Simulation summary

We ran r2SCAN+rVV10 on an isolated sheet of GeBi2Te4 (R-3m) (1L nanosheet) and found that its ionization potential (IP) is 5.35 eV.